Simulation summary

At the r2SCAN on r2SCAN+rVV10 geometries level, a free-standing (110) slab of cubic (Fm-3m) HfO$_2$ with 7 cation layers (unpassivated, symmetry enforced) (remark: not checked against measurements) shows a relative energy of the parent bulk polymorph, referenced to bulk monoclinic P21/c of 233.2 meV per cation.

At the r2SCAN+rVV10 level, Si(110) with one H on every top Si atom after H→Cl exchange of 4.8 per nm² (1.25 nm² surface cell) (remark: from a provisional projection) shows an initial mean ICOHP of intact Si–Si backbonds, surface Si later bonded to 1 added Cl of -5.56 eV and an average back-bond ICOHP to Si after surface modification (unbroken bonds, surface Si with 1 added Cl) of -5.59 eV.

According to harmonic transition-state theory on rev-vdW-DF2, ring opening of adsorbed cyclo[C(C)CCHCHCH] to adsorbed CCHCHCHCC on the mixed Al/Ni-terminated NiAl(110) surface (remark: this method missed its lab check on barriers) has a log10 of the forward rate constant in s⁻¹ at 200 °C of 7.1, a log10 of the forward rate constant in s⁻¹ at 300 °C of 8.3, a log10 of the forward rate constant in s⁻¹ at 400 °C of 9.1 and a log10 k$_r$ (s⁻¹) for the reverse reaction at 300 °C of 8.6.

At the r2SCAN level, the H–Al complex (H$_{i}$–Al$_{Y}$) in cubic Y$_2$O$_3$ (charge +1, C1 symmetry, local vibrational mode: the 2nd highest of 6, a bend or wag of H across its bond to O) (remark: the structure may be metastable in r2SCAN) shows a H→D isotope shift of the defect's harmonic vibrational frequency of -273.2 cm-1 and a harmonic frequency ratio r = ω(H)/ω(D) for deuterium substitution of the defect's hydrogen of 1.369.

According to optB88-vdW on rev-vdW-DF2 geometries, an ordered monolayer of the phosphonic acid C12H24F3O3P (R-PO(OH)2 → RPO3H* + ½ H2, R = 12,12,12-trifluorododecyl) on bare W(110) (4.04 molecules per nm², 2 per cell) (remark: not checked against measurements) has a reaction energy per molecule relative to the uncoated surface and gas-phase molecules (negative = favorable) of -4.15 eV.

According to HSE06, Ru at an interstitial site (Ru$_{i}$) in YAG (Y$_3$Al$_5$O$_{12}$) has a nearest-neighbor Ru-O distance (charge state +5) of 1.83 Å, a nearest-neighbor Ru-O distance (charge state +4) of 1.81 Å, a nearest-neighbor Ru-O distance (charge state +3) of 1.91 Å, a nearest-neighbor Ru-O distance (charge state +2) of 2.00 Å, a nearest-neighbor Ru-O distance (charge state +1) of 2.00 Å and a nearest-neighbor Ru-O distance (charge state 0) of 2.08 Å.

At the r2SCAN-D4//ωB97X-D3(BJ) level, electron-impact dissociative attachment of B(SiH$_3$)Cl$_2$ gas forming B(SiH$_3$)Cl and Cl⁻ (remark: not checked against measurements) shows a thermochemical onset at 0 K of 1.38 eV.

At the ωB97M-V//ωB97X-D3(BJ) level, the reaction of CuCl with SiH$_2$Cl$_2$ to form Cu(SiHCl$_2$) and HCl in the gas phase (remark: not checked against measurements) shows a Δ$_r$H(298 K) of 60.4 kJ mol⁻¹, a free enthalpy of reaction Δ$_r$G at 100 °C and 1 bar of 59.6 kJ mol⁻¹, a free enthalpy of reaction Δ$_r$G at 200 °C and 1 bar of 59.4 kJ mol⁻¹, a free enthalpy of reaction Δ$_r$G at 300 °C and 1 bar of 59.2 kJ mol⁻¹ and a free enthalpy of reaction Δ$_r$G at 400 °C and 1 bar of 58.9 kJ mol⁻¹.

At the r2SCAN+rVV10 level, Ir4 cluster on Cu(100) (most favorable adsorption geometry found, cluster unreacted with the surface) (remark: this method missed its lab check; a larger cell may hold a lower, longer shape) shows an average adatom–adatom binding energy per atom of the cluster, isolated-adatom reference (positive = attractive) of 1.04 eV, an excess energy per atom relative to the bulk metal of 1.51 eV, an average binding energy per atom of the supported cluster, free-atom reference (positive = bound) of 6.07 eV and a binding energy relative to separate adsorbed clusters of 2 and 2 atoms (positive if bound) of 1.96 eV.

At the HSE06 on r2SCAN geometries level, an H atom (of a hydroxyl; nearest O at 1.035 and 1.46 Å; its O has Ga at 1.83 Å (which has 4 O), Zn at 2.00 Å (4 O)) at interstitial H (charge +1; as a hydroxyl; nearest metals Ga at 2.3 Å, Zn at 2.3 Å, Ga at 2.4 Å, Ga at 2.6 Å and Zn at 2.8 Å) in amorphous Ga-Zn oxide (Ga:Zn = 1:1) (remark: such values missed their lab check, which had only other elements; a learned potential made the glass) shows a nuclear quadrupole coupling constant C_Q of ²H of 0.121 MHz and a η$_Q$ of 0.09.

According to RPBE//rev-vdW-DF2, atomic H adsorbed on Ru(10-15) precovered with 1.8 acac per nm² (1.69 nm² cell, acac: acetylacetonate) (remark: the same calculation in rev-vdW-DF2 missed its lab check on clean surfaces) has an energy of formation from H$_2$(g) of -0.47 eV.

According to r2SCAN-D4/SMD//B3LYP-D4, Al–O bond cleavage in AlF$_2$(H$_2$O)-OAl(OH)$_2$(H$_2$O) (a cluster model of Al$_2$O$_3$) by H$_2$O$_2$ in aqueous solution with the reagent's O–O bond left intact (3 additional explicit water molecules, 1 M etchant, pathway in which the metal first binds the incoming group) (remark: this method missed its lab check; the change with temperature is unreliable; the metal has fewer neighbors than in many solids, so may react far more easily than its film; the metal may hold too few waters; ωB97M-V's barriers on metals are below measured ones; forms with a further bridge, which can be much lower, were left out) has a log10 of the pseudo-first-order Eyring rate constant per bond in s⁻¹ at 80 °C and 1 mol/L etchant of 5.5.

According to r2SCAN-D4//PBE0-D3(BJ), the gas-phase reaction NbF4(OiPr) → NbF4 + OiPr (remark: not checked against measurements) has a bond dissociation enthalpy at 298 K of 392.1 kJ mol⁻¹.

According to HSE06 (relaxed in HSE06), interstitial H$_2$ in a-InGaZnO with In:Ga:Zn = 10:1:1 (remark: a learned potential made the glass; not checked against measurements) has a standard deviation across sites next to voids of the minimum single-hop activation energy for H$_2$ → M–H + OH (q = 0) of 0.17 eV and a standard deviation of the lowest single-hop H$_2$ migration barrier over void-adjacent sites in charge state 0 of 0.23 eV.

According to r2SCAN, polar orthorhombic Hf$_{0.5}$Zr$_{0.5}$O$_2$ with Ti substituting for 6.25% of the cations ((111) film, -3% biaxial strain, Hf$_{15}$Zr$_{15}$Ti$_2$O$_{64}$ SQS cell, single domain, axis 1 = long axis, axis 3 ∥ P (fluorite reference)) (remark: not checked against measurements) has an elastic modulus C44 of 92 GPa, an elastic modulus C55 of 98 GPa and an elastic modulus C66 of 138 GPa.

At the r2SCAN-D4/SMD//B3LYP-D4 with 12 explicit outer waters level, the aqueous-phase deprotonation reaction [MoO$_2$(H$_2$O)$_4$]²⁺ → [MoO$_2$(OH)(H$_2$O)$_3$]⁺ + H⁺ (remark: the same calculation in ωB97M-V/SMD missed its lab check; the method's mean absolute error on like measurements is 2.6 log units) shows an acid dissociation exponent at 25 °C of -4.5.